First-principles data

We ran PBE0@PBE on the (100) facet of ordered Sr₀.₅Ca₀.₅H₂ [Pmn2₁, No. 31] (3.7 Å thick layer) and found that its VBM depth below vacuum is 6.18 eV.
We ran DFT-PBE on S_C in TiMoC [P3m1, No. 156] (on 1 of 9 sublattice sites) and found that its substitution energy E_sub is 0.64 eV.
When the (010) facet of Cu₂Al₅ [P-1, No. 2] (17.0 Å thick layer) is calculated with DFT (LDA), the density of electronic states g(E) within roughly 0.2 eV on either side of the Fermi level is 0.411 states/eV per atom.
When I substituting for Se (site 1 of 3) in PbPSe3 [P21/c] (1 in 24) is calculated with WC (remark: doubtful: it includes the strain energy of another functional's geometry), the substitution energy E_sub is 0.47 eV.
We ran DFT-r2SCAN on the (11-20) facet of IrCuAl₄ [R-3m, No. 166] (6.2 Å thick layer) (remark: doubtful: it includes the strain energy of another functional's geometry) and found that its γ_surf is 1.52 J m-2.
When the (100) facet of ordered In₂S₂.₅Se₀.₅ [C2, No. 5] (14.6 Å thick layer) is calculated with DFT-PBE, the VBM depth below vacuum is 5.96 eV.
We ran DFT (LDA) on the (001) facet of W₃Ge₂Si₄ [C2/m, No. 12] (13.7 Å thick layer) and found that its density of electronic states g(E) within roughly 0.2 eV on either side of the Fermi level is 0.526 states/eV per atom.
When N_O (site 2 of 8) in ordered Hf₀.₂₅Ti₀.₇₅O₂ [Cm, No. 8] (x_N = 6.25%) is calculated with DFT-r2SCAN, the net magnetic moment of the simulation cell (spin only) is 1 μB and the maximum local spin moment is 0.559 μB.
We ran PW91 on In_Si in willemite-II Si₃N₄ (on 1 of 12 sublattice sites) and found that its net magnetic moment of the simulation cell (spin only) is 0.959 μB and its maximum local spin moment is 0.042 μB.
We ran PBE+D3(BJ) on P substituting for Se (site 1 of 4) in WSSe [P3m1] (1 in 12) and found that its lattice parameter a is 3.217 Å, its unit-cell edge length c is 24.63 Å, its average bond length at the dopant site (3 nearest neighbors) is 2.428 Å and its change in average atomic volume is -1.109 %.
When ordered Al₀.₂₅Ga₀.₇₅P [P-43m, No. 215] is calculated with MACE-MPA-0 (machine-learned potential), the atomic volume is 20.9 Å³/atom.
When ordered WS₀.₇₅Te₁.₂₅ [Pm, No. 6] is calculated with rev-vdW-DF2, the E_form is -0.31 eV per atom.
When the (11-20) facet of ordered HgSe₀.₅Te₀.₅ [R3m, No. 160] (9.0 Å thick layer) is calculated with DFT-PBE, the calculated band gap E_g is 0.63 eV.
We ran DFT-PBEsol on the (010) surface of GeSc2Se2Te2 [Imm2] (5.7 Å film) and found that its γ_surf is 0.27 J m-2.
We ran SevenNet-0 (machine-learned potential) on ordered Ga₀.₆In₀.₄Sb [R3m, No. 160] and found that its atomic volume is 32.6 Å³/atom.
We ran DFT-PBE on the (100) facet of γ-TiCu [P4/nmm, No. 129] (7.8 Å thick layer) and found that its density of electronic states g(E) within roughly 0.2 eV on either side of the Fermi level is 1.006 states/eV per atom.
We ran PET-OMAD-S (machine-learned potential) on BeCd₄Se₂Te₃ [Cm, No. 8] and found that its E_form is -0.44 eV per atom.
When a slab cut parallel to the (11-20) plane of PtCu (approximately 10 Å thick, {110} in cubic notation, with cobalt replacing the outermost copper) is calculated with AM05, the density of electronic states g(E) within roughly 0.2 eV on either side of the Fermi level is 1.066 states/eV per atom, the DOS spin polarization near E_F is -63.65 % and the maximum local spin moment is 2.056 μB.
When C15 ZrZn₂ [Fd-3m, No. 227] is calculated with DFT-PBEsol, the density of electronic states g(E) within roughly 0.4 eV on either side of the Fermi level is 0.952 states/eV per atom.
When Zr substituting for La in LaCuOSe [P4/nmm] (1 in 8) is calculated with DFT-PBEsol (remark: doubtful: the moment doesn't fit the electron count, so bands are partly filled on this k-mesh), the net magnetic moment of the simulation cell (spin only) is 0.704 μB and the maximum local spin moment is 0.280 μB.
We ran RPBE on half-Heusler LiZnAs [F-43m, No. 216] and found that its CBM effective mass is 0.04 mₑ.
When Al₅Sb₄Bi [I-4m2, No. 119] is calculated with DFT-PBE, the calculated largest energy gap near the Fermi level is 0.858 eV and the calculated highest occupied to lowest unoccupied eigenvalue gap is 0.858 eV.
When MgSnAs₂ [R3m, No. 160] is calculated with SevenNet-l3i5 (machine-learned potential), the atomic volume is 28.5 Å³/atom.
Measurements on MnCo2Si (Fm-3m) find a saturation moment per atom of 1.27 μB (ground state). When Heusler MnCo2Si [Fm-3m] is calculated with PW91, the magnetization M is 1.25 μ_B/atom.